DFT results

| Crystal | Case | Functional | Remark | Lowest-formation-energy charge state with the Fermi level at the valence band edge of 4H-SiC [e] | Stable charge q for a Fermi energy at the 4H-SiC conduction-band edge [e] |
|---|---|---|---|---|---|
| missing Si atom near the interface of SiO2 on the polar faces of 4H-SiC | 0.7 Å into the 4H-SiC from interface 1, the Si face, (0001), of 4H-SiC against SiO2 | TASK | one site in one model; shallow levels aren't counted; the defect moves or rebonds away from this site; includes a wider rearrangement of the stack | 2 | -3 |